Calculated properties

- O vacancy near the interface of amorphous HfO<sub>2</sub> on single-layer WS<sub>2</sub>, 3.0 Å from interface 2 in a-HfO<sub>2</sub>, coordinated by 4 Hf: HISS (remark: one site in one model; one charge is only metastable; a nearby site is lower; a lower state of another sort isn't counted; a lower structure may be missing; the same calculation in HSE06 missed its lab check) thermodynamic charge transition level ε(+2/+1) relative to the valence band maximum of monolayer WS<sub>2</sub> 2.37 eV